DFT results

We ran optPBE-vdW on cubic PdAl2 [Fm-3m] (+3.6% equibiaxial strain in (001)) and found that its softest optical mode frequency at q = 0 (negative if unstable) is 209.6 cm^-1.
When hexagonal Ti2CuPdGa2 [P-6m2] is calculated with PET-OMAD-S (machine-learned potential) (remark: without LO-TO splitting), the highest-frequency Γ mode without LO–TO splitting is 272 cm^-1.